With G0W0@ωB97X-D3(BJ)//ωB97X-D3(BJ), we obtain for gaseous Rh(C5Me5)(C2H4) (name: (ethylene)(pentamethylcyclopentadienyl)rhodium) (remark: not checked against measurements) an ionization energy of occupied level 25, counted from the highest, degenerate levels grouped of 26.9 eV.